r²SCAN+rVV10 predicts that a surface O atom (bonded to Si, and to Ga of the adsorbate; 0.6 Å below the adsorbate-free surface's top heavy atom; one of 2 alike) beside the adsorbed product of the step O-H* + (O)2GaEt* → (O)3Ga* + C2H6 (earlier: GaEt3 binds at O-H and loses Et as C2H6, then the grafted group loses Et as C2H6 to another O-H) on amorphous SiO2 with 4.1 OH per nm² (coverage 0.69 per nm²) (remark: one small patch, and a learned potential made the glass; the surface is metastable, as it has a lower form; the product may have lower forms) has a bond length O-Si of 1.65 Å and a bond length O-Ga (to the adsorbate) of 1.79 Å.